Simulation summary

We ran r²SCAN on a Ga atom (bonded to 6 O; 3.79 Å from the defect) at interstitial H (charge +1; as a hydroxyl; nearest metals Zn at 2.3 Å, In at 2.5 Å, Zn at 2.6 Å, Ga at 2.6 Å and Zn at 2.8 Å) in amorphous InGaZnO4 (remark: such values missed their lab check; a learned potential made the glass) and found that its quadrupole interaction constant C_Q of the ⁷¹Ga nucleus is 11.0 MHz and its quadrupole asymmetry parameter η is 0.61.